DFT results

## Cs2RbAlCl6 (Fm-3m)
DFT-PBEsol results
calculated band gap: 4.68 eV